cubic GaAs, Fe in an interstitial position (Fe<sub>i</sub>), charge +1, spin 3/2, about C3v symmetry, nucleus: Ga with 4 As at 2.39 to 2.50 Å and 1 Fe at 2.62 Å, 2.62 Å from the atom with the most spin | r²SCAN on HSE06 geometries | net spin on the atom (in its Voronoi cell) 0.000 electrons
Zn segregated at the Σ7 (321)[-111] symmetric tilt grain boundary in fcc Rh, areal solute density 1/0.81 nm⁻² | RPBE (remark: only its sign in r2SCAN was checked against measurements) | Rice-Wang change in the work of separation per solute atom (negative if embrittling) (solute at its most stable site on either fracture surface) -0.78 eV
amorphous Ga<sub>2</sub>O<sub>3</sub> (a-Ga<sub>2</sub>O<sub>3</sub>), O atom (neighbours Ga at 1.83 Å (which has 4 O), Ga at 1.94 Å (5 O), Ga at 2.09 Å (5 O); 1.63 Å from the defect) at an O vacancy (charge +2; the missing O was bonded to 3 Ga; nearest metals Ga at 1.9 Å, Ga at 1.9 Å, Ga at 2.0 Å, Ga at 3.1 Å and Ga at 3.2 Å) | HSE06 ΔSCF on r²SCAN geometries (remark: not checked against measurements; a learned potential made the glass; without the cell's charged background, about 0.2 eV higher per unit of positive charge) | core-level O 1s binding-energy shift (relative to its element's mean in the defect-free film) 0.45 eV
C<sub>3</sub>H<sub>2</sub>O<sub>4</sub>²⁻ binding step [Ga(C<sub>3</sub>H<sub>2</sub>O<sub>4</sub>)<sub>2</sub>(H<sub>2</sub>O)<sub>2</sub>]⁻ + C<sub>3</sub>H<sub>2</sub>O<sub>4</sub>²⁻ ⇌ [Ga(C<sub>3</sub>H<sub>2</sub>O<sub>4</sub>)<sub>3</sub>]³⁻ + 2 H<sub>2</sub>O in water, ligand, in any protonation state: malonate | r²SCAN-D4/SMD//B3LYP-D4 with no outer waters (remark: the same calculation in ωB97M-V/SMD missed its lab check; the method's mean absolute error on like measurements is 10.1 log units) | log10 of the binding constant at 25 °C 12.4
gaseous AlH(OSiH3), name: hydrido(siloxo)aluminium | binary-encounter-Bethe (BEB) theory on G0W0 levels//ωB97X-D3(BJ) (remark: not checked against measurements) | total electron-impact ionization cross section at 70 eV 9.48 Å² | total electron-impact ionization cross section at 100 eV 8.97 Å² | total electron-impact ionization cross section at 200 eV 6.85 Å² | total electron-impact ionization cross section at 500 eV 3.90 Å² | total electron-impact ionization cross section at 1000 eV 2.34 Å²
cubic BAs [F-43m], constant hydrostatic P = −2 GPa, (111)[11-2] shear, other σ<sub>ij</sub> relaxed, stress and strain referenced to the state under P alone | r²SCAN | stiffness of the softest long-wavelength acoustic wave (at 35% shear strain) 12.6 GPa
orthorhombic IrSi [Pnma], Au at the Ir position (Au<sub>Ir</sub>) | PBEsol on r²SCAN geometries (remark: not checked against measurements) | solution energy (against bulk Au and bulk Ir) 0.99 eV
bare Ta(110), ordered monolayer of the phosphonic acid C12H11O3P (R-PO(OH)2 → RPO3H* + ½ H2, R = biphenyl-4-yl), 5.21 molecules per nm², 2 per cell | r²SCAN+rVV10 on rev-vdW-DF2 geometries (remark: not checked against measurements) | work function of the uncoated surface 5.02 eV
amorphous InGaZnO<sub>4</sub> quenched at 3 K/ps, O atom (neighbours Ga at 1.96 Å (which has 4 O), In at 2.09 Å (5 O), In at 2.17 Å (5 O), Zn at 2.25 Å (5 O); 1.8 Å from the defect) at an O vacancy (charge +2; the missing O was bonded to 2 In and 1 Ga; nearest metals In at 2.0 Å, Ga at 2.1 Å, Ga at 2.5 Å, In at 2.7 Å and Ga at 3.3 Å) | HSE06 on r²SCAN geometries (remark: such values missed their lab check; a learned potential made the glass) | quadrupole coupling C_Q of ¹⁷O -3.00 MHz | field-gradient asymmetry η 0.34
C substituting for O, with H added, near the a-SiO<sub>2</sub>/a-InGaZnO<sub>4</sub> interface, at a depth of 1.7 Å in amorphous InGaZnO<sub>4</sub> from interface 1 | HISS (remark: one site in one model; shallow levels aren't counted; the passivant doesn't stay bonded at the defect; a nearby site is lower; a lower state of another sort isn't counted; includes a wider rearrangement of the stack; its depth differs with its charge) | stable charge with the Fermi level at the VBM of amorphous InGaZnO4 7 e | stable charge with the Fermi level at the CBM of amorphous InGaZnO4 -1 e
(2×1)-reconstructed Si(100) carrying one H on every dimer atom, etch step (*Si)Si(OH)3 + H2O(g) + H2O(g) → *SiH + H2O(g) + Si(OH)4(g) (H2O breaking the last Si-Si back bond, with a second H2O as the proton's relay; once the site has reacted with 2 H2O), surface area of 1.18 nm² per cell | transition-state theory on rev-vdW-DF2//r²SCAN+rVV10 (remark: r2SCAN+rVV10 missed its lab check on barriers; a higher saddle may lie on the way; the saddle may be that of another motion) | log10 of the rate constant of crossing the barrier in s⁻¹ (from the adsorbed state, 25 °C) -7.3 | log10 of the rate constant of crossing the barrier in s⁻¹ (from the adsorbed state, 250 °C) 1.1 | log10 of the rate constant of crossing the barrier in s⁻¹ (from the adsorbed state, 600 °C) 5.6
non-crystalline GeO<sub>2</sub>, one HF molecule, at one cell's bottleneck, in a ring of 9 Ge and 9 O atoms, centred 2.43 Å from the nearest atom of the undisturbed glass, closest contact H to O 1.75 Å, at the transition state | r²SCAN+rVV10 (remark: a learned potential made the glass) | Bader charge of the molecule -0.04 e | bond length in the molecule 0.947 Å | largest displacement of an atom of the glass 0.27 Å | strain energy of the glass 0.19 eV
gas-phase dissociative ionization e⁻ + Nb(vinyl)Cl4 → Nb(vinyl)Cl3 + Cl⁺ + 2 e⁻ | CCSD(T)//ωB97X-D3(BJ) (remark: not checked against measurements; some of this molecule's thresholds have a large triples correction) | thermochemical threshold energy at 0 K 16.04 eV
threefold-coordinated Ga atom with one dangling bond and three As neighbours, near the interface between Al<sub>2</sub>O<sub>3</sub> and In<sub>0.5</sub>Ga<sub>0.5</sub>As(110), 1.2 Å into the In0.5Ga0.5As from interface 1, the upper (110) face of In0.5Ga0.5As against Al2O3, total charge 0, reaction: Ga• + H2 → Ga-H + H | LC-ωPBE + transition-state theory with a kT/h prefactor (remark: one path at one site in one model; the released atom ends up bonded, not free; not checked against measurements) | log10 of the zero-point-corrected forward rate per second (at 125 °C) -0.4 | log10 of the zero-point-corrected forward rate per second (at 400 °C) 5.3
reaction Al(N(CH3)2)2(dmap)* → Al(N(CH3)2)2* + dmap* on Al/Cu-terminated η2-CuAl(001) (axes b < c < a), dmap: 1-dimethylamino-2-propoxide | RPBE//rev-vdW-DF2 (remark: the barrier may be too low, as DFT didn't follow the whole path) | activation barrier from the adsorbed reactant 0.53 eV | energy of the transition state relative to the gas-phase reactant -0.38 eV
the aqueous cleavage of the Hf-O bond of Hf(OH)3-OHf(OH)3 (a cluster model of HfO2) by F⁻, 3 further explicit waters, etchant at 1 mol/L, a path on which the metal first binds the new group | ωB97M-V/SMD//B3LYP-D4 (remark: this method missed its lab check; the metal has fewer neighbors than in many solids, so may react far more easily than its film; the metal may hold too few waters; ωB97M-V's barriers on metals are below measured ones; forms with a further bridge, which can be much lower, were left out) | Gibbs energy barrier at 25 °C (largest rise from the reactants or any minimum reached first) 58.9 kJ/mol | log10 of the Eyring rate per bond in s⁻¹ (25 °C, 1 mol/L of etchant) 2.5
surface reaction Ir(hfac)(CO)<sub>2</sub>* -> Ir(CF<sub>3</sub>C(O)CC(CF<sub>3</sub>)O)(CO)<sub>2</sub>* + H* over the (211) facet of Ir precovered with 7.7 O per nm², 1.82 nm² cell, hfac: hexafluoroacetylacetonate | harmonic transition-state theory on rev-vdW-DF2 (remark: this method missed its lab check on clean surfaces' barriers; the barrier may be far too high, as the path may not begin at the reactant's lowest pose; may be too fast, as any rise to the separated fragments isn't counted) | log10 of the forward rate constant in s⁻¹ (200 °C) -15.0 | log10 of the forward rate constant in s⁻¹ (300 °C) -10.2 | log10 of the forward rate constant in s⁻¹ (400 °C) -6.9 | log10 of the reaction probability per collision from the gas (300 °C, if the layer doesn't block it) -17.3
polar orthorhombic (Pca21) ZrO2 with Sn on 6.25% of the cation sites, (001) film at 0% biaxial strain, one quasi-random Zr30Sn2O64 cell, single domain, axis 1 the long one and 3 along the polarization as counted from fluorite | r²SCAN (remark: not checked against measurements) | elastic constant C44 85 GPa | elastic constant C55 73 GPa | elastic constant C66 115 GPa
tetragonal SrTiO3 [I4/mcm], Au on Ti's site, charge -2, spin 1/2, about C1 symmetry, nucleus: Ti with 6 O at 1.82 to 2.07 Å, 3.9 Å from the atom with the most spin | PBEsol on HSE06 geometries (remark: not checked against measurements; this charge is never the stable one; some of the distortion may be the host's own) | quadrupole coupling eQVzz/h of ⁴⁷Ti -21.6 MHz
amorphous indium gallium zinc oxide with an atomic ratio of In:Ga:Zn = 2:3:1, O atom (bonded to 1 In and 2 Ga; 2.78 Å from the defect) at an O vacancy holding one H (charge +1; as H on metal; the missing O was bonded to 1 In and 2 Ga; nearest metals Ga at 1.8 Å, In at 2.2 Å, Ga at 2.5 Å, Ga at 3.4 Å and Ga at 3.8 Å) | r²SCAN (remark: such values missed their lab check; a learned potential made the glass; the sign means little, as η is near 1) | quadrupole coupling C_Q of ¹⁷O 4.20 MHz | field-gradient asymmetry η 0.90
PtAl2 [Fm-3m], Cd on Pt's site, rich limits set by the pure elements or spontaneous vacancies, ignoring other compounds | r²SCAN (remark: not checked against measurements) | solution energy (Pt-rich, Cd from bulk Cd) 3.38 eV | solution energy (Al-rich, Cd from bulk Cd) 0.48 eV
SiO<sub>2</sub>(101) (α-cristobalite, single SiOH: 4.9 nm⁻²), surface O atom (bonded to Si, and to V of the adsorbate; 0.3 Å below the adsorbate-free surface's top heavy atom) beside the adsorbed product of the step O-V(NMe2)3* + H2O → O-V(NMe2)2(OH)* + HNMe2 (earlier: V(NMe2)4 binds at O-H and loses NMe2 as HNMe2), coverage = 0.61/nm2 | r²SCAN on r²SCAN+rVV10 geometries (remark: the product may have lower forms) | Bader charge of O (ground state) -1.42 e | Bader charge of O (with the core hole, counting its charge) -0.83 e
activated complex in the gas-phase protolytic reaction between WBr3Cl2 and HCl that yields WBr2Cl3 and HBr, doublet PES | ωB97X-D3(BJ) | H-Br distance (forming bond) 1.64 Å | H-Br Mayer bond order (forming bond) 0.54
Zr substituting for one Ti atom at a depth of 1.1 Å in Si/Ti-terminated Ti<sub>5</sub>Si<sub>3</sub>(0001) | rev-vdW-DF2 (remark: this method missed its lab check on pure metals) | substitution energy (Zr taken from solid Zr, Ti returned to solid Ti) 0.28 eV | segregation energy (from the like site 3.8 Å deep, negative if this site is favored) -0.41 eV